Calculated properties

Ca2Pd6As3 (P31m), Sc substituting for Ca, 1 in 6 by r2SCAN => electronic density of states near the Fermi level (within about 0.4 eV) 0.335 states/eV per atom
SrZn11 (I41/amd, No. 141), Hg atom occupying a Zn lattice site (site 1 of 3), 1 out of 22 by HSE06 => electronic density of states near the Fermi level (within about 0.4 eV) 0.175 states/eV per atom
Nb2MnSi2 (P4/mbm, No. 127), Ge atom occupying a Si lattice site, 1 out of 12 by r2SCAN (remark: not the ground state) => electronic density of states near the Fermi level (within about 0.4 eV) 0.420 states/eV per atom, spin polarization P close to the Fermi level 30.11 %, total magnetic moment per cell 18.15 Bohr magnetons, largest local spin magnetic moment μ_spin 3.474 Bohr magnetons
Sc4InN3 (P63/mmc, No. 194) by r²SCAN+rVV10 => electronic density of states near the Fermi level (within about 0.4 eV) 0.245 states/eV per atom
Nb3W4Mo (P4/mmm, No. 123) by PBEsol => electronic density of states near the Fermi level (within about 0.4 eV) 0.510 states/eV per atom
Ti2Te3 (R-3, No. 148), P atom occupying a Te lattice site, 1 out of 18 by PBEsol => electronic density of states near the Fermi level (within about 0.4 eV) 0.697 states/eV per atom
HfPtNiZn (F-43m, No. 216), neutral Pt antisite on the Hf site, 32-atom host supercell by PBEsol => electronic density of states near the Fermi level (within about 0.4 eV) 0.579 states/eV per atom
Ag5Cu (Amm2, No. 38) by r2SCAN => electronic density of states near the Fermi level (within about 0.4 eV) 0.271 states/eV per atom
Sc6S5 (C2/m, No. 12), neutral Sc vacancy (site 2 of 2), 33-atom host supercell by HSE06 => electronic density of states near the Fermi level (within about 0.4 eV) 0.374 states/eV per atom
Zr4CuC2 (Cmcm, No. 63) by rev-vdW-DF2 => electronic density of states near the Fermi level (within about 0.4 eV) 0.635 states/eV per atom
Ti5Mo3N4 (Pmm2, No. 25) by r²SCAN+SOC => electronic density of states near the Fermi level (within about 0.4 eV) 0.609 states/eV per atom
V5GaB2 (I4/mcm, No. 140), neutral H interstitial, 32-atom host supercell by SCAN+rVV10 => electronic density of states near the Fermi level (within about 0.4 eV) 0.521 states/eV per atom
W3ReS7Se (P3m1, No. 156) by rVV10 => electronic density of states near the Fermi level (within about 0.4 eV) 0.220 states/eV per atom
V (Im-3m, No. 229) by HSE06 => electronic density of states near the Fermi level (within about 0.4 eV) 1.283 states/eV per atom
HgBiAs (P3m1) by MVS => electronic density of states near the Fermi level (within about 0.4 eV) 0.233 states/eV per atom
CoAuIn3 (P3m1, No. 156) by PBEsol (remark: doubtful: the average over energy may be far from the value at the Fermi level itself, and can even change the other way) => electronic density of states near the Fermi level (within about 0.4 eV) 0.399 states/eV per atom
UCoGa5 (P4/mmm) by mBEEF => electronic density of states near the Fermi level (within about 0.4 eV) 0.896 states/eV per atom
enargite-type Cu3SbS4, Cd atom occupying a Sb lattice site, 1 out of 4 by r2SCAN => electronic density of states near the Fermi level (within about 0.4 eV) 0.419 states/eV per atom
D019 MoCo3 (P63/mmc, No. 194), Cu atom occupying a Mo lattice site, 16.7% Cu substitution by HSE06 (remark: doubtful: the cell isn't fully relaxed) => electronic density of states near the Fermi level (within about 0.4 eV) 0.474 states/eV per atom, spin polarization P close to the Fermi level 3.70 %, total magnetic moment per cell 36.72 Bohr magnetons, largest local spin magnetic moment μ_spin 2.151 Bohr magnetons
NbWMo6 (P4/mmm, No. 123), neutral W antisite on the Mo site (site 1 of 3), 32-atom host supercell by r2SCAN => electronic density of states near the Fermi level (within about 0.4 eV) 0.473 states/eV per atom
Co6SiGe2 (P-62m, No. 189), As atom occupying a Ge lattice site, 1 out of 6 by PBEsol => electronic density of states near the Fermi level (within about 0.4 eV) 1.245 states/eV per atom, spin polarization P close to the Fermi level -52.42 %, total magnetic moment per cell 15.22 Bohr magnetons, largest local spin magnetic moment μ_spin 0.963 Bohr magnetons
In2GaV3C3Ge3, freestanding sheet by PBEsol => electronic density of states near the Fermi level (within about 0.4 eV) 0.490 states/eV per atom
Ba2PdAu3Zn4 (P-4m2), neutral Au vacancy (4-fold site), 30-atom cell by PBEsol => electronic density of states near the Fermi level (within about 0.4 eV) 0.470 states/eV per atom
TiCoSi (P-62m), Ag substituting for Si (next to 3 Co and 6 Ti), 1 in 9 by HSE06 (remark: doubtful: the average over energy may be far from the value at the Fermi level itself, and can even change the other way) => electronic density of states near the Fermi level (within about 0.4 eV) 0.290 states/eV per atom